DFT results

Crystal, Symmetry, Case, Functional, N(E) within ~0.4 eV of E_F [states/eV per atom]
Sn4Zn4Te3Se5, Cmm2, Cmm2 order with 25% unlike pairs, rev-vdW-DF2, 0.134